Calculated properties

r2SCAN predicts that NaCu(SO4)F [C2/c] (element: Na) has a calculated band gap with all the Na removed of 0.74 eV.